compound  space group  case  method  DOS within ~0.4 eV of E_F [states/eV per atom]
SrPtSb  P-6m2  -  LDA+SOC  0.497
monoclinic Hf3CN2  P2/m, monoclinic  substitutional oxygen on the nitrogen site (site 1 of 3), dopant: O, 12.5%  LAK  0.252
orthorhombic NaLiAu2Ge2  Imm2, orthorhombic  neutral lithium on the sodium site, 24-atom supercell  DFT-PBE  0.264
CsCl-type cobalt aluminide  -  substitutional zinc on the aluminum site, dopant: Zn, 25%  DFT-r2SCAN  0.340